Simulation summary

Q: What does hybrid DFT (HSE06) give for the (010) surface of In4NP2As [Cm] (4.0 Å film)?
A: The ionization energy is 5.9 eV.

Q: What does HSEsol give for AgCu3In [P-1]?
A: The theoretical band gap is 0.0 eV.

Q: What does LDA (VWN) give for U2ReAl3 [P63/mmc]?
A: The magnetic moment is 0.5 μB per atom.

Task: estimate the DFT-PBEsol result for the (110) face of ordered SrMg0.5Zn0.5 [P4/mmm] (11.0 Å thin film).
Answer: surface energy 0.6 J/m²

Task: estimate the BEEF-vdW result for the (001) surface of Ag4Zn2Ga5 [C2/m] (18.9 Å film).
Answer: theoretical band gap 0.0 eV

Task: estimate the DFT-PBEsol result for the (010) face of AuCuSn3 [P-1] (13.8 Å thin film).
Answer: work function 4.3 eV

Task: estimate the DFT-PBEsol result for a neutral Mn-on-Fe antisite defect in Hf2Mn3Fe [R-3m] (supercell size: 24 atoms, reference: pure elements).
Answer: formation energy 0.1 eV

Task: estimate the DFT (LDA) result for a neutral vacant Au site (site 4 of 4) in Au3CuSn4 [P-3m1] (supercell size: 48 atoms, reference: pure elements) (remark: doubtful: it includes the strain energy of another functional's geometry).
Answer: formation energy 0.7 eV

Q: What does DFT (LDA) give for the (110) face of CaLaAgTe3 [P2_1/m] (7.7 Å thin film)?
A: The theoretical smallest direct gap is 1.099 eV.

Q: What does r2SCAN-L give for a neutral vacant Y site (site 1 of 3) in Y5PdAl4 [P4/mmm] (supercell size: 40 atoms, reference: pure elements) (remark: doubtful: it includes the strain energy of another functional's geometry)?
A: The formation energy is 1.6 eV.

Q: What does DFT (r2SCAN) give for Sm3YRh4 [Im-3m]?
A: The magnetic moment is 2.0 μB per atom.

Task: estimate the DFT-PBEsol result for the (110) face of W [Pm-3n] (4.4 Å thin film).
Answer: density of states within about 0.2 eV of the Fermi level 1.045 states/eV per atom

Q: What does DFT-PBEsol give for Zr4FeGa [P4/mcc]?
A: The bulk modulus is 113 GPa.

Task: estimate the hybrid DFT (HSE06) result for As substituting for Se (site 2 of 2) in RbKLi2Se2 [P4mm] (1 in 8) (remark: doubtful: the cells may be in different spin or electronic states, so their differences needn't come from the stated change).
Answer: theoretical widest gap near the Fermi level 1.582 eV and theoretical gap between filled and empty levels 0.823 eV

Q: What does DFT-PBEsol give for the (010) surface of CsHgFCl2 [P21/m] (4.5 Å film)?
A: The mean distance to the nearest neighbour is 2.393 Å, the distance between the film's outermost nuclei is 3.444 Å and the shortest distance between two atoms is 2.262 Å.

Task: estimate the DFT-PBEsol result for YCoSb2 [P4/nmm].
Answer: density of states within about 0.2 eV of the Fermi level 0.550 states/eV per atom, spin polarisation near the Fermi level 15.99 %, shear modulus (Hill average) 44.64 GPa, Young's modulus (Hill average) 113.7 GPa, elastic constant C11 146.0 GPa and elastic constant C12 69.57 GPa

Task: estimate the r2SCAN+rVV10 result for Be substituting for As in Ge2As2Te5 [P-3m1] (1/8 substitution).
Answer: lattice constant a 4.078 Å, lattice constant c 16.97 Å, mean distance from the doped site to its 6 nearest neighbours 3.030 Å and change in volume per atom -1.169 %

Q: What does rev-vdW-DF2 give for In2Se2S3 [C2/m]?
A: The theoretical band gap is 0.7 eV.

Task: estimate the DFT (r2SCAN) result for a neutral vacant Al site (site 2 of 2) in CaMg2Al2N4 [Cm] (supercell size: 27 atoms).
Answer: mean outward shift of the defect site's first shell of neighbours 0.244 Å and largest shift of a host atom 0.305 Å

Q: What does r2SCAN+rVV10 give for VW2Cr3 [P4/mmm]?
A: The density of states within about 0.2 eV of the Fermi level is 0.569 states/eV per atom.

Q: What does DFT (r2SCAN) give for the (100) surface of LiGdO2 [Pnma] (11.3 Å film)?
A: The theoretical band gap is 3.7 eV.

Task: estimate the MVS result for a 2D slab of SiSe [Cmc2_1] (1L).
Answer: electron effective mass 0.34 electron masses

Task: estimate the rSCAN result for Cr substituting for Ge in ilmenite-type ZnGeO3 (1/8 substitution).
Answer: net spin moment of the cell 2 μB and largest spin moment on one atom 2.157 μB

Task: estimate the MS-PBEl result for a neutral Ta vacancy (site 2 of 2) in ZrTa3C4 [I4/mmm] (32-atom cell, from the pure elements) (remark: doubtful: it includes the strain energy of another functional's geometry).
Answer: formation energy 4.7 eV

Task: estimate the PET-MAD-S 1.6 (machine-learned potential) result for the (11-20) face of MoSiC2 [R3m] (4.6 Å thin film).
Answer: surface energy 2.0 J/m²

Q: What does GLLB-SC give for a 2D slab of Sc2S3 [P-3m1] (1L)?
A: The electron effective mass is 0.77 electron masses.

Task: estimate the DFT-PBEsol result for the (10-10) surface of Ni2CuIn2 [P-3m1] (3.6 Å film) (remark: doubtful).
Answer: density of states within about 0.2 eV of the Fermi level 0.877 states/eV per atom

Q: What does DFT (r2SCAN) give for the (11-20) face of CoCuAl5 [R3m] (7.0 Å thin film)?
A: The work function is 4.2 eV.

Q: What does DFT-PBEsol give for CsScMnBr6 [P312]?
A: The shear modulus (Hill average) is 5.76 GPa, the Young's modulus (Hill average) is 15.29 GPa, the elastic constant C11 is 27.48 GPa and the elastic constant C12 is 11.51 GPa.

Q: What does r2SCAN+D3(BJ)+SOC give for the (100) face of BaRhPdSb2 [P4/nmm] (4.7 Å thin film)?
A: The work function is 3.3 eV.

Task: estimate the DFT (r2SCAN) result for SrZnIn3 [Fmm2].
Answer: volume 26 Å³ per atom

Task: estimate the DFT (r2SCAN) result for Ga4NP3 [Cm].
Answer: lattice constant a 12.24 Å, lattice constant b 3.696 Å and lattice constant c 12.73 Å